intermetallic Ir3RhSn2 (space group Pmn21)
functional: vdW-DF3-opt2
remark: doubtful: it includes the strain energy of another functional's geometry
E_mix (ref. Rh2Sn and Ir2Sn, both Pnma): 3.076 meV/atom